Relaxed structures from a DFT study of Mo(C6H6)2 adsorbed on Si-terminated tetragonal MoSi2(112) precovered with 4.8 CH3 per nm²

They can include metastable forms and reference structures, such as a clean host or a free molecule. Learned potentials proposed many of the starting structures, and made any amorphous part.

A slab (C20H36Mo33Si80, net moment 0.2 μB), relaxed in rev-vdW-DF2 with the first 64 atoms held:
169
Lattice="12.8556 0 0 -0.0108 12.8556 0 0 0 30" pbc="T T F"
Si 0.033 0.033 6
Si 6.461 0.033 6
Si 3.244 3.247 6
Si 9.672 3.247 6
Si 0.028 6.461 6
Si 6.456 6.461 6
Si 3.239 9.675 6
Si 9.667 9.675 6
Si 4.03 0.817 6.673
Si 10.458 0.817 6.673
Si 0.814 4.031 6.673
Si 7.242 4.031 6.673
Si 4.025 7.245 6.673
Si 10.453 7.245 6.673
Si 0.808 10.459 6.673
Si 7.236 10.459 6.673
Mo 1.63 1.631 7.321
Mo 8.058 1.631 7.321
Mo 4.841 4.845 7.321
Mo 11.269 4.845 7.321
Mo 1.624 8.059 7.321
Mo 8.052 8.059 7.321
Mo 4.836 11.273 7.321
Mo 11.263 11.273 7.321
Si 5.657 2.445 7.968
Si 12.085 2.445 7.968
Si 2.44 5.659 7.968
Si 8.868 5.659 7.968
Si 5.652 8.873 7.968
Si 12.079 8.873 7.968
Si 2.435 12.087 7.968
Si 8.863 12.087 7.968
Si 0.015 0.015 8.641
Si 6.443 0.015 8.641
Si 3.226 3.229 8.641
Si 9.654 3.229 8.641
Si 0.01 6.443 8.641
Si 6.438 6.443 8.641
Si 3.221 9.657 8.641
Si 9.649 9.657 8.641
Mo 4.042 0.829 9.289
Mo 10.47 0.829 9.289
Mo 0.826 4.043 9.289
Mo 7.253 4.043 9.289
Mo 4.037 7.257 9.289
Mo 10.465 7.257 9.289
Mo 0.82 10.471 9.289
Mo 7.248 10.471 9.289
Si 1.642 1.643 9.937
Si 8.069 1.643 9.937
Si 4.853 4.857 9.937
Si 11.281 4.857 9.937
Si 1.636 8.071 9.937
Si 8.064 8.071 9.937
Si 4.847 11.285 9.937
Si 11.275 11.285 9.937
Si 5.639 2.427 10.609
Si 12.066 2.427 10.609
Si 2.422 5.641 10.609
Si 8.85 5.641 10.609
Si 5.633 8.855 10.609
Si 12.061 8.855 10.609
Si 2.417 12.069 10.609
Si 8.845 12.069 10.609
Mo 6.44 0.012 11.249
Mo 0.013 0.012 11.254
Mo 3.222 3.226 11.252
Mo 9.651 3.226 11.252
Mo 0.007 6.439 11.251
Mo 6.434 6.44 11.252
Mo 3.218 9.655 11.253
Mo 9.644 9.654 11.251
Si 4.026 0.81 11.872
Si 10.453 0.811 11.874
Si 0.808 4.026 11.874
Si 7.236 4.026 11.873
Si 4.019 7.239 11.875
Si 10.445 7.238 11.872
Si 0.803 10.453 11.868
Si 7.23 10.453 11.873
Si 1.632 1.635 12.758
Si 8.064 1.638 12.761
Si 4.845 4.85 12.764
Si 11.272 4.85 12.762
Si 1.628 8.065 12.766
Si 8.056 8.064 12.764
Si 4.841 11.28 12.765
Si 11.269 11.278 12.767
Mo 5.63 2.418 13.124
Mo 12.057 2.417 13.129
Mo 2.412 5.632 13.129
Mo 8.84 5.631 13.128
Mo 5.623 8.846 13.129
Mo 12.048 8.842 13.119
Mo 2.407 12.059 13.135
Mo 8.835 12.059 13.127
Si 0.038 0.046 13.846
Si 6.472 0.048 13.836
Si 3.249 3.259 13.841
Si 9.679 3.259 13.842
Si 0.033 6.473 13.839
Si 6.461 6.473 13.842
Si 3.246 9.687 13.844
Si 9.672 9.686 13.84
Si 3.975 0.8 14.473
Si 10.401 0.788 14.484
Si 0.757 4.003 14.483
Si 7.191 3.997 14.482
Si 3.967 7.219 14.486
Si 10.401 7.212 14.482
Si 0.747 10.423 14.459
Si 7.177 10.435 14.483
C 4.062 0.783 16.379
C 10.386 0.76 16.393
C 0.752 3.987 16.392
C 7.172 3.977 16.39
C 3.947 7.214 16.397
C 10.393 7.199 16.391
C 0.65 10.312 16.358
C 7.165 10.419 16.393
H 1.007 2.975 16.744
H 7.419 2.963 16.746
H 6.158 4.224 16.745
H 10.651 6.189 16.749
H 2.924 7.434 16.746
H 0.909 9.284 16.661
H 12.462 10.497 16.666
H 10.612 12.597 16.74
H 4.535 12.699 16.692
H 3.051 0.802 16.812
H 9.374 1.012 16.752
H 11.108 1.469 16.826
H 4.648 1.631 16.765
H 12.595 4.226 16.759
H 1.47 4.709 16.811
H 7.889 4.695 16.815
H 4.22 6.211 16.762
H 9.379 7.439 16.752
H 11.107 7.925 16.808
H 4.643 7.955 16.818
H 7.448 9.416 16.751
H 6.144 10.629 16.753
H 7.858 11.163 16.814
H 1.313 11.022 16.873
H 0.855 0.388 17.565
H 3.499 10.778 17.727
C 0.829 0.418 18.657
H 2.342 1.983 18.823
C 3.451 10.8 18.818
H 12.187 11.686 18.82
H 1.927 9.245 18.941
H 4.923 12.399 19.019
C 1.666 1.322 19.368
C 12.812 12.394 19.367
C 2.562 9.929 19.505
C 4.258 11.714 19.549
Mo 2.081 12.071 20.142
C 1.636 1.35 20.789
C 12.781 12.422 20.788
C 2.482 9.969 20.924
C 4.18 11.754 20.968
H 2.289 2.033 21.335
H 12.13 11.736 21.333
H 1.787 9.312 21.45
C 0.77 0.473 21.5
H 4.787 12.467 21.528
C 3.292 10.881 21.657
H 0.759 0.483 22.591
H 3.219 10.924 22.745

A slab (C20H36Mo33Si80, net moment 0.2 μB), relaxed in rev-vdW-DF2 with the first 64 atoms held:
169
Lattice="12.8556 0 0 -0.0108 12.8556 0 0 0 30" pbc="T T F"
Si 0.033 0.033 6
Si 6.461 0.033 6
Si 3.244 3.247 6
Si 9.672 3.247 6
Si 0.028 6.461 6
Si 6.456 6.461 6
Si 3.239 9.675 6
Si 9.667 9.675 6
Si 4.03 0.817 6.673
Si 10.458 0.817 6.673
Si 0.814 4.031 6.673
Si 7.242 4.031 6.673
Si 4.025 7.245 6.673
Si 10.453 7.245 6.673
Si 0.808 10.459 6.673
Si 7.236 10.459 6.673
Mo 1.63 1.631 7.321
Mo 8.058 1.631 7.321
Mo 4.841 4.845 7.321
Mo 11.269 4.845 7.321
Mo 1.624 8.059 7.321
Mo 8.052 8.059 7.321
Mo 4.836 11.273 7.321
Mo 11.263 11.273 7.321
Si 5.657 2.445 7.968
Si 12.085 2.445 7.968
Si 2.44 5.659 7.968
Si 8.868 5.659 7.968
Si 5.652 8.873 7.968
Si 12.079 8.873 7.968
Si 2.435 12.087 7.968
Si 8.863 12.087 7.968
Si 0.015 0.015 8.641
Si 6.443 0.015 8.641
Si 3.226 3.229 8.641
Si 9.654 3.229 8.641
Si 0.01 6.443 8.641
Si 6.438 6.443 8.641
Si 3.221 9.657 8.641
Si 9.649 9.657 8.641
Mo 4.042 0.829 9.289
Mo 10.47 0.829 9.289
Mo 0.826 4.043 9.289
Mo 7.253 4.043 9.289
Mo 4.037 7.257 9.289
Mo 10.465 7.257 9.289
Mo 0.82 10.471 9.289
Mo 7.248 10.471 9.289
Si 1.642 1.643 9.937
Si 8.069 1.643 9.937
Si 4.853 4.857 9.937
Si 11.281 4.857 9.937
Si 1.636 8.071 9.937
Si 8.064 8.071 9.937
Si 4.847 11.285 9.937
Si 11.275 11.285 9.937
Si 5.639 2.427 10.609
Si 12.066 2.427 10.609
Si 2.422 5.641 10.609
Si 8.85 5.641 10.609
Si 5.633 8.855 10.609
Si 12.061 8.855 10.609
Si 2.417 12.069 10.609
Si 8.845 12.069 10.609
Mo 9.65 3.227 11.248
Mo 3.219 9.653 11.248
Mo 0.011 0.011 11.256
Mo 6.44 0.012 11.252
Mo 3.223 3.225 11.253
Mo 0.007 6.44 11.252
Mo 6.434 6.44 11.252
Mo 9.646 9.654 11.254
Si 4.024 0.812 11.874
Si 10.454 0.81 11.872
Si 0.808 4.025 11.874
Si 7.235 4.025 11.873
Si 4.019 7.239 11.873
Si 10.447 7.24 11.874
Si 0.801 10.455 11.872
Si 7.231 10.453 11.873
Si 1.633 1.634 12.769
Si 8.063 1.637 12.76
Si 4.845 4.849 12.762
Si 11.275 4.851 12.759
Si 1.63 8.064 12.759
Si 8.057 8.064 12.762
Si 4.842 11.28 12.759
Si 11.267 11.277 12.769
Mo 5.629 2.417 13.129
Mo 12.054 2.419 13.127
Mo 2.413 5.631 13.129
Mo 8.84 5.631 13.127
Mo 5.624 8.844 13.127
Mo 12.053 8.843 13.128
Mo 2.409 12.056 13.127
Mo 8.833 12.06 13.128
Si 6.47 0.043 13.841
Si 3.253 3.254 13.842
Si 9.677 3.268 13.833
Si 0.039 6.468 13.841
Si 6.464 6.47 13.84
Si 3.259 9.68 13.832
Si 9.677 9.683 13.843
Si 0.041 0.041 13.852
Si 3.998 0.761 14.484
Si 10.363 0.826 14.47
Si 0.766 3.991 14.484
Si 7.188 3.997 14.484
Si 3.988 7.195 14.484
Si 10.423 7.188 14.482
Si 0.815 10.366 14.47
Si 7.188 10.421 14.482
C 3.982 0.747 16.395
C 10.315 0.897 16.375
C 0.749 3.977 16.395
C 7.188 3.976 16.392
C 3.969 7.193 16.392
C 10.419 7.173 16.392
C 0.89 10.316 16.375
C 7.17 10.419 16.392
H 9.268 0.989 16.709
H 10.887 1.761 16.745
H 7.451 2.965 16.744
H 12.587 4.211 16.75
H 10.623 6.15 16.748
H 2.957 7.451 16.745
H 0.979 9.268 16.708
H 6.148 10.628 16.747
H 1.757 10.885 16.743
H 2.975 1.016 16.754
H 4.714 1.451 16.816
H 1.012 2.969 16.755
H 6.175 4.21 16.758
H 1.456 4.706 16.817
H 7.901 4.703 16.809
H 4.209 6.181 16.757
H 9.424 7.47 16.762
H 4.693 7.909 16.809
H 11.177 7.857 16.803
H 7.462 9.423 16.763
H 12.828 10.742 16.811
H 7.857 11.173 16.803
H 4.2 12.584 16.751
H 10.726 12.832 16.808
H 0.326 0.336 17.638
H 10.611 10.597 17.602
C 0.321 0.326 18.73
C 10.617 10.608 18.695
H 11.618 1.842 18.904
H 12.179 9.094 18.863
H 1.837 11.631 18.89
H 9.094 12.162 18.852
C 12.293 1.18 19.446
C 11.497 9.749 19.408
C 9.751 11.486 19.401
C 1.172 12.3 19.438
Mo 11.884 11.887 20.116
C 11.503 9.759 20.83
C 9.757 11.498 20.823
C 12.268 1.149 20.867
C 1.148 12.269 20.859
H 11.576 1.792 21.414
H 12.189 9.11 21.377
H 1.798 11.578 21.4
H 9.102 12.181 21.366
C 10.631 10.632 21.538
C 0.273 0.265 21.575
H 10.647 10.652 22.629
H 0.242 0.229 22.666

A slab (C20H36Mo33Si80, net moment 0.2 μB), relaxed in rev-vdW-DF2 with the first 64 atoms held:
169
Lattice="12.8556 0 0 -0.0108 12.8556 0 0 0 30" pbc="T T F"
Si 0.033 0.033 6
Si 6.461 0.033 6
Si 3.244 3.247 6
Si 9.672 3.247 6
Si 0.028 6.461 6
Si 6.456 6.461 6
Si 3.239 9.675 6
Si 9.667 9.675 6
Si 4.03 0.817 6.673
Si 10.458 0.817 6.673
Si 0.814 4.031 6.673
Si 7.242 4.031 6.673
Si 4.025 7.245 6.673
Si 10.453 7.245 6.673
Si 0.808 10.459 6.673
Si 7.236 10.459 6.673
Mo 1.63 1.631 7.321
Mo 8.058 1.631 7.321
Mo 4.841 4.845 7.321
Mo 11.269 4.845 7.321
Mo 1.624 8.059 7.321
Mo 8.052 8.059 7.321
Mo 4.836 11.273 7.321
Mo 11.263 11.273 7.321
Si 5.657 2.445 7.968
Si 12.085 2.445 7.968
Si 2.44 5.659 7.968
Si 8.868 5.659 7.968
Si 5.652 8.873 7.968
Si 12.079 8.873 7.968
Si 2.435 12.087 7.968
Si 8.863 12.087 7.968
Si 0.015 0.015 8.641
Si 6.443 0.015 8.641
Si 3.226 3.229 8.641
Si 9.654 3.229 8.641
Si 0.01 6.443 8.641
Si 6.438 6.443 8.641
Si 3.221 9.657 8.641
Si 9.649 9.657 8.641
Mo 4.042 0.829 9.289
Mo 10.47 0.829 9.289
Mo 0.826 4.043 9.289
Mo 7.253 4.043 9.289
Mo 4.037 7.257 9.289
Mo 10.465 7.257 9.289
Mo 0.82 10.471 9.289
Mo 7.248 10.471 9.289
Si 1.642 1.643 9.937
Si 8.069 1.643 9.937
Si 4.853 4.857 9.937
Si 11.281 4.857 9.937
Si 1.636 8.071 9.937
Si 8.064 8.071 9.937
Si 4.847 11.285 9.937
Si 11.275 11.285 9.937
Si 5.639 2.427 10.609
Si 12.066 2.427 10.609
Si 2.422 5.641 10.609
Si 8.85 5.641 10.609
Si 5.633 8.855 10.609
Si 12.061 8.855 10.609
Si 2.417 12.069 10.609
Si 8.845 12.069 10.609
Mo 0.012 0.011 11.252
Mo 6.44 0.012 11.252
Mo 3.223 3.226 11.251
Mo 9.651 3.226 11.252
Mo 0.006 6.44 11.253
Mo 6.434 6.44 11.251
Mo 3.218 9.653 11.252
Mo 9.646 9.654 11.251
Si 4.024 0.811 11.874
Si 10.452 0.811 11.874
Si 0.808 4.025 11.873
Si 7.236 4.025 11.873
Si 4.019 7.24 11.872
Si 10.448 7.238 11.871
Si 0.803 10.452 11.873
Si 7.231 10.453 11.873
Si 1.635 1.636 12.765
Si 8.062 1.635 12.762
Si 4.846 4.85 12.762
Si 11.274 4.85 12.766
Si 1.629 8.063 12.767
Si 8.057 8.064 12.761
Si 4.84 11.277 12.764
Si 11.268 11.277 12.761
Mo 5.629 2.417 13.128
Mo 12.057 2.416 13.127
Mo 2.413 5.63 13.126
Mo 8.839 5.631 13.126
Mo 5.625 8.844 13.127
Mo 12.05 8.845 13.129
Mo 2.408 12.059 13.128
Mo 8.835 12.059 13.128
Si 0.043 0.041 13.841
Si 6.469 0.042 13.841
Si 3.254 3.256 13.84
Si 9.682 3.255 13.84
Si 0.036 6.471 13.844
Si 6.468 6.468 13.839
Si 3.251 9.681 13.841
Si 9.674 9.687 13.84
Si 3.987 0.775 14.482
Si 10.42 0.771 14.483
Si 0.773 3.988 14.479
Si 7.204 3.984 14.482
Si 4.001 7.186 14.476
Si 10.392 7.218 14.474
Si 0.769 10.415 14.48
Si 7.19 10.419 14.482
C 3.97 0.765 16.392
C 10.41 0.76 16.392
C 0.759 3.968 16.385
C 7.188 3.976 16.392
C 3.977 7.166 16.382
C 10.355 7.197 16.383
C 0.765 10.384 16.392
C 7.177 10.401 16.392
H 2.955 1.012 16.746
H 1.025 2.959 16.741
H 6.174 4.227 16.747
H 12.598 4.198 16.743
H 4.231 6.154 16.739
H 10.648 6.195 16.735
H 2.957 7.397 16.728
H 9.328 7.398 16.727
H 1.033 9.368 16.726
H 7.427 9.388 16.746
H 6.164 10.647 16.749
H 9.399 1.012 16.753
H 4.686 1.486 16.811
H 11.133 1.479 16.807
H 7.434 2.965 16.753
H 1.463 4.7 16.81
H 7.907 4.696 16.809
H 4.683 7.893 16.811
H 11.038 7.947 16.809
H 12.606 10.611 16.759
H 1.477 11.107 16.816
H 7.895 11.121 16.812
H 4.208 12.609 16.752
H 10.646 12.603 16.751
H 12.544 8.263 18.745
H 2.175 8.461 19.046
C 0.269 7.396 19.065
H 11.391 6.081 19.206
C 1.676 7.509 19.238
C 12.473 6.161 19.329
C 2.432 6.383 19.667
C 0.372 5.037 19.762
H 3.511 6.471 19.8
C 1.779 5.147 19.927
H 12.726 4.089 19.968
H 2.359 4.286 20.264
Mo 0.78 6.762 21.197
H 12.1 9.265 22.068
C 12.656 8.399 22.432
H 1.732 9.416 22.398
H 10.899 7.105 22.532
C 1.208 8.484 22.619
C 11.976 7.176 22.694
C 12.705 6.039 23.142
C 1.937 7.347 23.067
H 3.02 7.408 23.192
H 12.186 5.096 23.325
C 1.258 6.124 23.328
H 1.819 5.247 23.654

A slab (C20H36Mo33Si80, net moment 0.2 μB), relaxed in rev-vdW-DF2 with the first 64 atoms held:
169
Lattice="12.8556 0 0 -0.0108 12.8556 0 0 0 30" pbc="T T F"
Si 0.033 0.033 6
Si 6.461 0.033 6
Si 3.244 3.247 6
Si 9.672 3.247 6
Si 0.028 6.461 6
Si 6.456 6.461 6
Si 3.239 9.675 6
Si 9.667 9.675 6
Si 4.03 0.817 6.673
Si 10.458 0.817 6.673
Si 0.814 4.031 6.673
Si 7.242 4.031 6.673
Si 4.025 7.245 6.673
Si 10.453 7.245 6.673
Si 0.808 10.459 6.673
Si 7.236 10.459 6.673
Mo 1.63 1.631 7.321
Mo 8.058 1.631 7.321
Mo 4.841 4.845 7.321
Mo 11.269 4.845 7.321
Mo 1.624 8.059 7.321
Mo 8.052 8.059 7.321
Mo 4.836 11.273 7.321
Mo 11.263 11.273 7.321
Si 5.657 2.445 7.968
Si 12.085 2.445 7.968
Si 2.44 5.659 7.968
Si 8.868 5.659 7.968
Si 5.652 8.873 7.968
Si 12.079 8.873 7.968
Si 2.435 12.087 7.968
Si 8.863 12.087 7.968
Si 0.015 0.015 8.641
Si 6.443 0.015 8.641
Si 3.226 3.229 8.641
Si 9.654 3.229 8.641
Si 0.01 6.443 8.641
Si 6.438 6.443 8.641
Si 3.221 9.657 8.641
Si 9.649 9.657 8.641
Mo 4.042 0.829 9.289
Mo 10.47 0.829 9.289
Mo 0.826 4.043 9.289
Mo 7.253 4.043 9.289
Mo 4.037 7.257 9.289
Mo 10.465 7.257 9.289
Mo 0.82 10.471 9.289
Mo 7.248 10.471 9.289
Si 1.642 1.643 9.937
Si 8.069 1.643 9.937
Si 4.853 4.857 9.937
Si 11.281 4.857 9.937
Si 1.636 8.071 9.937
Si 8.064 8.071 9.937
Si 4.847 11.285 9.937
Si 11.275 11.285 9.937
Si 5.639 2.427 10.609
Si 12.066 2.427 10.609
Si 2.422 5.641 10.609
Si 8.85 5.641 10.609
Si 5.633 8.855 10.609
Si 12.061 8.855 10.609
Si 2.417 12.069 10.609
Si 8.845 12.069 10.609
Mo 6.44 0.012 11.249
Mo 0.013 0.012 11.254
Mo 3.222 3.226 11.252
Mo 9.651 3.226 11.252
Mo 0.006 6.439 11.251
Mo 6.434 6.44 11.252
Mo 3.218 9.655 11.253
Mo 9.644 9.654 11.251
Si 4.026 0.81 11.872
Si 10.453 0.811 11.874
Si 0.808 4.026 11.874
Si 7.236 4.027 11.873
Si 4.019 7.24 11.875
Si 10.445 7.238 11.872
Si 0.803 10.453 11.868
Si 7.23 10.453 11.874
Si 1.632 1.636 12.758
Si 8.064 1.637 12.762
Si 4.845 4.85 12.763
Si 11.272 4.85 12.762
Si 1.629 8.066 12.766
Si 8.056 8.064 12.764
Si 4.841 11.279 12.765
Si 11.269 11.278 12.768
Mo 5.63 2.418 13.124
Mo 12.057 2.417 13.129
Mo 2.412 5.632 13.128
Mo 8.84 5.631 13.128
Mo 5.623 8.846 13.129
Mo 12.048 8.842 13.119
Mo 2.406 12.06 13.135
Mo 8.835 12.059 13.127
Si 0.038 0.047 13.846
Si 6.47 0.049 13.835
Si 3.248 3.26 13.841
Si 9.679 3.259 13.842
Si 0.032 6.473 13.839
Si 6.462 6.472 13.842
Si 3.246 9.687 13.844
Si 9.672 9.687 13.84
Si 3.969 0.807 14.474
Si 10.4 0.789 14.483
Si 0.754 4.006 14.482
Si 7.191 3.996 14.481
Si 3.97 7.216 14.486
Si 10.399 7.213 14.481
Si 0.746 10.423 14.46
Si 7.176 10.437 14.483
C 4.058 0.788 16.38
C 10.382 0.764 16.393
C 0.75 3.987 16.392
C 7.176 3.976 16.39
C 3.95 7.208 16.396
C 10.393 7.199 16.39
C 0.648 10.319 16.36
C 7.166 10.42 16.393
H 9.369 1.012 16.748
H 1.009 2.974 16.74
H 7.421 2.961 16.744
H 6.163 4.225 16.747
H 10.65 6.189 16.747
H 2.929 7.431 16.747
H 0.917 9.295 16.668
H 7.455 9.418 16.75
H 12.458 10.496 16.666
H 10.612 12.602 16.742
H 4.553 12.713 16.687
H 3.049 0.785 16.817
H 11.1 1.477 16.825
H 4.629 1.646 16.767
H 12.593 4.222 16.759
H 1.466 4.71 16.81
H 7.896 4.692 16.813
H 4.222 6.204 16.76
H 9.38 7.44 16.752
H 4.648 7.947 16.819
H 11.109 7.923 16.807
H 6.144 10.623 16.755
H 7.856 11.167 16.813
H 1.303 11.038 16.871
H 0.82 0.415 17.574
H 3.479 10.83 17.732
C 0.793 0.443 18.667
H 2.29 2.023 18.834
C 3.433 10.851 18.823
H 12.165 11.698 18.828
H 1.924 9.281 18.948
H 4.889 12.463 19.022
C 1.62 1.355 19.378
C 12.783 12.411 19.375
C 2.554 9.971 19.512
C 4.233 11.772 19.553
Mo 2.054 12.107 20.151
C 1.589 1.382 20.8
C 12.751 12.438 20.797
C 2.476 10.009 20.931
C 4.157 11.81 20.973
H 2.235 2.071 21.346
H 12.106 11.745 21.34
C 0.731 0.496 21.51
H 1.789 9.345 21.458
H 4.759 12.528 21.532
C 3.279 10.928 21.662
H 0.719 0.505 22.601
H 3.208 10.969 22.75

A slab (C20H36Mo33Si80), relaxed in rev-vdW-DF2 with the first 64 atoms held:
169
Lattice="12.8556 0 0 -0.0108 12.8556 0 0 0 30" pbc="T T F"
Si 0.033 0.033 6
Si 6.461 0.033 6
Si 3.244 3.247 6
Si 9.672 3.247 6
Si 0.028 6.461 6
Si 6.456 6.461 6
Si 3.239 9.675 6
Si 9.667 9.675 6
Si 4.03 0.817 6.673
Si 10.458 0.817 6.673
Si 0.814 4.031 6.673
Si 7.242 4.031 6.673
Si 4.025 7.245 6.673
Si 10.453 7.245 6.673
Si 0.808 10.459 6.673
Si 7.236 10.459 6.673
Mo 1.63 1.631 7.321
Mo 8.058 1.631 7.321
Mo 4.841 4.845 7.321
Mo 11.269 4.845 7.321
Mo 1.624 8.059 7.321
Mo 8.052 8.059 7.321
Mo 4.836 11.273 7.321
Mo 11.263 11.273 7.321
Si 5.657 2.445 7.968
Si 12.085 2.445 7.968
Si 2.44 5.659 7.968
Si 8.868 5.659 7.968
Si 5.652 8.873 7.968
Si 12.079 8.873 7.968
Si 2.435 12.087 7.968
Si 8.863 12.087 7.968
Si 0.015 0.015 8.641
Si 6.443 0.015 8.641
Si 3.226 3.229 8.641
Si 9.654 3.229 8.641
Si 0.01 6.443 8.641
Si 6.438 6.443 8.641
Si 3.221 9.657 8.641
Si 9.649 9.657 8.641
Mo 4.042 0.829 9.289
Mo 10.47 0.829 9.289
Mo 0.826 4.043 9.289
Mo 7.253 4.043 9.289
Mo 4.037 7.257 9.289
Mo 10.465 7.257 9.289
Mo 0.82 10.471 9.289
Mo 7.248 10.471 9.289
Si 1.642 1.643 9.937
Si 8.069 1.643 9.937
Si 4.853 4.857 9.937
Si 11.281 4.857 9.937
Si 1.636 8.071 9.937
Si 8.064 8.071 9.937
Si 4.847 11.285 9.937
Si 11.275 11.285 9.937
Si 5.639 2.427 10.609
Si 12.066 2.427 10.609
Si 2.422 5.641 10.609
Si 8.85 5.641 10.609
Si 5.633 8.855 10.609
Si 12.061 8.855 10.609
Si 2.417 12.069 10.609
Si 8.845 12.069 10.609
Mo 6.438 0.01 11.248
Mo 3.211 3.213 11.235
Mo 9.653 3.224 11.239
Mo 0.007 6.449 11.25
Mo 6.447 6.457 11.231
Mo 3.217 9.661 11.243
Mo 0.014 0.009 11.254
Mo 9.656 9.651 11.264
Si 0.806 10.447 11.844
Si 4.026 0.815 11.869
Si 10.45 0.816 11.869
Si 0.81 4.026 11.864
Si 7.208 4.056 11.863
Si 4.053 7.212 11.869
Si 10.434 7.247 11.873
Si 7.234 10.442 11.879
Si 1.636 1.637 12.747
Si 8.062 1.647 12.746
Si 1.648 8.056 12.731
Si 11.249 11.282 12.746
Si 11.274 4.856 12.758
Si 8.01 8.009 12.776
Si 4.848 11.275 12.756
Si 4.958 4.963 13.02
Mo 5.632 2.425 13.114
Mo 12.059 2.425 13.126
Mo 2.416 5.628 13.121
Mo 8.836 5.607 13.117
Mo 5.61 8.845 13.133
Mo 8.831 12.067 13.125
Mo 12.045 8.827 13.175
Mo 2.406 12.063 13.167
Si 0 0.079 13.837
Si 6.474 0.05 13.825
Si 9.694 3.249 13.818
Si 3.278 3.273 13.794
Si 0.069 6.438 13.825
Si 3.258 9.685 13.825
Si 9.649 9.663 13.831
Si 6.56 6.575 14.269
Si 0.738 10.461 14.28
Si 7.254 3.945 14.45
Si 4.028 0.797 14.486
Si 10.351 0.83 14.483
Si 0.818 3.942 14.477
Si 10.535 6.996 14.483
Si 3.898 7.283 14.458
Si 7.166 10.464 14.489
C 6.801 6.87 16.165
C 7.258 3.659 16.343
C 3.585 7.29 16.35
C 4.197 0.942 16.383
C 10.378 0.858 16.393
C 0.803 3.952 16.387
H 7.851 6.724 16.446
C 10.51 6.758 16.383
H 6.494 7.89 16.427
H 11.181 10.302 16.358
C 7.194 10.579 16.403
H 0.809 0.078 16.515
H 7.496 2.595 16.509
H 2.509 7.491 16.491
H 4.984 1.674 16.615
H 10.022 5.793 16.592
H 0.168 8.637 16.553
H 12.644 4.197 16.742
H 2.559 11.167 16.679
H 7.701 11.502 16.721
H 9.346 0.878 16.781
H 3.253 1.274 16.84
H 10.92 1.741 16.767
H 1.062 2.946 16.756
H 6.258 3.85 16.762
H 1.518 4.68 16.798
H 6.19 6.17 16.754
H 3.806 6.302 16.782
H 11.523 6.74 16.807
H 7.729 9.717 16.83
H 6.165 10.579 16.797
H 4.46 12.828 16.827
H 10.864 12.805 16.77
H 7.996 4.279 16.872
H 9.941 7.556 16.884
H 4.169 8.057 16.879
C 11.492 9.96 17.351
C 12.542 9.008 17.462
C 1.112 12.576 17.501
C 2.114 11.57 17.594
H 10.074 11.214 18.436
C 10.868 10.47 18.521
H 12.595 0.999 18.602
C 0.523 0.243 18.679
C 0.11 8.558 18.742
Mo 0.271 10.823 18.694
H 0.927 7.838 18.824
H 3.276 10.301 18.938
C 2.521 11.088 18.867
C 11.297 10.028 19.804
C 12.343 9.07 19.915
C 1.92 11.609 20.048
C 0.915 12.613 19.954
H 10.833 10.435 20.704
H 0.452 0.142 20.859
H 12.682 8.743 20.899
H 2.215 11.224 21.026
